Calculated properties

1. HfGa2MgO6 (space group R3, #146): MACE-MPA-0 (machine-learned potential) formation energy -2.63 eV atom⁻¹
2. IrVNbTi (space group F-43m, #216): HSE06 (remark: doubtful: it includes the strain energy of another functional's geometry) formation energy -0.53 eV atom⁻¹
3. SnPbSSe (space group P2_1/m, #11): r2SCAN formation energy -0.54 eV atom⁻¹
4. LaPdPt3Al3 (space group P2/m): PBEsol formation energy -1.00 eV atom⁻¹